Simulation summary

When Y3AgCuAuTe6 (P3, no. 143) is calculated with HSE06, the calculated electronic band gap is 1.48 eV.

When Pb4Cu2Se4S (Cm) (no spin) is calculated with r²SCAN, the calculated electronic band gap is 0.29 eV.

We ran HSE06 on BaCaIn4As2P2 (P-3m1) and found that its calculated electronic band gap is 0.68 eV.

When CdAl2S4 (Imma, no. 74) is calculated with HSE06, the calculated electronic band gap is 3.56 eV. As measured, CdAl2S4 (tetragonal, I-4) has a band gap of 4.2 eV (approximate).